Relaxed structures from a DFT study of the gas-phase insertion RuCl2(CO)3 + SiCl2 → Ru(SiCl3)Cl(CO)3

They can include metastable forms and fragments. Learned potentials proposed many of the starting structures.

A free molecule (3 C, 4 Cl, 3 O, 1 Ru and 1 Si atoms, singlet), relaxed in ωB97X-D3(BJ):
12
pbc="F F F"
Ru -0.327 -0.519 0.712
C -1.503 0.966 1.271
O -2.147 1.824 1.621
C -1.387 -0.951 -0.781
O -2.051 -1.24 -1.662
C 1.011 -1.916 0.32
O 1.8 -2.701 0.128
Cl 0.603 -0.407 2.831
Cl -0.511 2.303 -1.547
Si 0.724 0.876 -0.746
Cl 2.23 1.861 0.202
Cl 1.56 -0.094 -2.346

An intermediate (3 C, 4 Cl, 3 O, 1 Ru and 1 Si atoms, singlet), relaxed in ωB97X-D3(BJ):
12
pbc="F F F"
Ru -0.177 0.427 -0.014
C 1.499 0.999 -0.6
O 2.537 1.334 -0.924
C -1.216 2.159 -0.32
O -1.769 3.135 -0.436
C -0.578 -0.393 -1.684
O -0.802 -0.884 -2.685
Cl 0.352 1.351 2.108
Cl -1.767 -1.162 1.216
Cl 0.387 -3.335 -0.199
Si 0.309 -1.617 0.895
Cl 1.226 -2.016 2.642

The reactants' complex (3 C, 4 Cl, 3 O, 1 Ru and 1 Si atoms, singlet), relaxed in ωB97X-D3(BJ):
12
pbc="F F F"
Ru 0.338 0.186 -0.164
C 2.205 -0.147 -0.018
O 3.315 -0.329 0.103
C 0.575 1.466 -1.55
O 0.705 2.255 -2.351
C -0.02 -1.298 -1.345
O -0.242 -2.172 -2.03
Cl 0.678 1.965 1.347
Cl -0.146 -1.257 1.725
Cl -3.392 -1.416 2.118
Si -1.969 0.124 2.225
Cl -2.046 0.624 -0.061
